compound  symmetry  system  functional  remark  result
AgAl2CuSe4 (100)  I-42m, no. 121  14.0 Å slab  HISS+SOC  -  computed direct gap Eg,dir 1.780 eV
beta-F6Na2Th  -  neutral hydrogen interstitial (H_i), simulation box of 27 atoms  r²SCAN  -  largest host-atom relaxation distance 0.784 angstrom
CsCl-type AlIr  -  molybdenum atom occupying an iridium lattice site (MoIr), dopant: Mo, 12.5%  PBEsol+DMFT  -  highest long-lived on-site d-electron moment in the paramagnetic (PM) phase 0.539 Bohr magnetons; largest instantaneous d-electron local moment 1.806 Bohr magnetons
Sr2SiO4  Fddd  (001) surface, 16.1 Å film  r²SCAN  -  γ_surf 0.81 J m⁻²
CaNi2Zn3  P6/mmm, no. 191  copper atom occupying a nickel lattice site (CuNi), sublattice concentration 1/12  N12  doubtful: it includes the strain energy of another functional's geometry  substitution energy E_sub 0.41 eV
Al6CoCu2Ru (11-20)  P3m1, no. 156  6.1 Å slab  MACE-MPA-0 (machine-learned potential)  -  γ_surf 1.40 J m⁻²
ordered Cs1.5Na0.5MoO4  P-3m1, no. 164  neutral helium interstitial (He_i), simulation box of 28 atoms  Hartree-Fock  -  computed largest eigenvalue gap in the neighborhood of the Fermi level 14.25 eV; computed E_LUMO − E_HOMO 14.25 eV
B2BaGa2O7  R32, no. 155  -  r²SCAN  -  unit cell dimension a 5.045 angstrom; c-axis length 25.67 angstrom; volumetric mass density 3.614 g/cm3; ⟨dNN⟩ 1.580 angstrom; mean interatomic distance between gallium and its 4 nearest neighbouring atoms 1.832 angstrom
Ir5Mo  C2/m, no. 12  -  MS-PBEl  -  N(E) within ~0.2 eV of EF 0.710 states/eV per atom
Ni2Pt  -  slab cut parallel to the (010) plane, ca. 11 Å thick, outermost nickel exchanged for cobalt  HISS  -  total magnetic moment per atom 0.92 μ_B/atom
A15 AlNb3  -  rhenium atom occupying a niobium lattice site (ReNb), sublattice concentration 1/24  HSE  -  N(E) within ~0.4 eV of EF 0.856 states/eV per atom
BaGaZn3 (100)  I4mm, no. 107  9.0 Å slab  HSE12s  -  computed VBM–CBM gap 0.00 eV
Au2Pt7Sr3  C2/m, no. 12  indium atom occupying a gold lattice site (InAu), sublattice concentration 1/6  BEEF-vdW  doubtful: it includes the strain energy of another functional's geometry  substitution energy E_sub -0.21 eV
In3Ga5P8  Cm  -  r²SCAN  -  unit cell dimension a 6.881 angstrom; b-axis lattice constant 3.972 angstrom; c-axis length 26.18 angstrom
ScNb2Si2  P4/mbm  -  DFT-LDA  -  N(E) within ~0.4 eV of EF 0.492 states/eV per atom
TiPtSi  P63mc  -  GGA-PBEsol  -  N(E) within ~0.4 eV of EF 0.415 states/eV per atom
SbSc5Te4  I4/m, no. 87  selenium atom occupying a tellurium lattice site (SeTe), sublattice concentration 1/12  DFT-LDA  doubtful: it includes the strain energy of another functional's geometry  substitution energy E_sub -1.06 eV
HgSe  -  neutral vacant selenium site (VSe) in a sheet, simulation box of 32 atoms  HSE03  doubtful  VBM depth below vacuum 5.62 eV
CdCl6CrTl (11-20)  P312, no. 149  9.7 Å slab  optB88-vdW  -  VBM depth below vacuum 6.64 eV
La3O6Sc (010)  Amm2, no. 38  9.3 Å slab  HSE  -  computed VBM–CBM gap 3.82 eV
Mo6Nb3W (010)  P21/m, no. 11  4.5 Å slab  r²SCAN  -  vacuum work function 4.40 eV
AgGaS2  Pmn21  (100) surface, 5.8 Å film  HSE  -  ⟨dNN⟩ 2.275 angstrom; film thickness measured between the outermost atomic centers 4.679 angstrom; shortest interatomic contact 2.146 angstrom
Rh2NiInB  P4/mmm  -  GGA-PBEsol  -  shear modulus (VRH average) 91.14 GPa; VRH-averaged elastic modulus E 238.9 GPa; C11 402.3 GPa; C12 128.1 GPa; C13 119.5 GPa; C33 356.0 GPa
O12Ta4TiV  Cm, no. 8  -  GGA-PBEsol  -  N(E) within ~0.4 eV of EF 0.391 states/eV per atom; spin polarisation near the Fermi level 2.59 %; maximum site-projected spin moment 1.945 Bohr magnetons
BiSe4Tl5 (010)  C2/m, no. 12  4.3 Å slab  r²SCAN  -  computed direct gap Eg,dir 1.715 eV
CuIr2Sc3 (110)  P4/mmm, no. 123  6.7 Å slab  BEEF-vdW  -  vacuum work function 4.04 eV
AlBGa2N4  P-42m, no. 111  silicon atom occupying a boron lattice site (SiB), sublattice concentration 1/4  r2SCAN+SOC  -  computed largest eigenvalue gap in the neighborhood of the Fermi level 3.310 eV; computed E_LUMO − E_HOMO 0.000 eV
Cr2Ir  Fd-3m, no. 227  neutral vacant iridium site (VIr), iridium-rich, 24 atoms/cell  r²SCAN  -  defect formation energy 3.93 eV
MgPt2Sn3Sr2 (010)  Cm, no. 8  8.8 Å slab  vdW-DF3-opt1  -  vacuum work function 3.87 eV
NbSe3TeZr  Pm, no. 6  -  rVV10  -  bulk modulus B0 38 GPa
CGe3Si4  Pmm2, no. 25  phosphorus atom occupying a silicon lattice site (PSi) (site 8 of 8), dopant: P, 12.5%  GGA-PBEsol  -  N(E) within ~0.4 eV of EF 0.128 states/eV per atom
K2O2Pb  P-1, no. 2  fluorine atom occupying an oxygen lattice site (FO) (site 1 of 4), sublattice concentration 1/16  AK13  doubtful: the result may have an error that comes from the set-up or the analysis  maximum site-projected spin moment 0.254 Bohr magnetons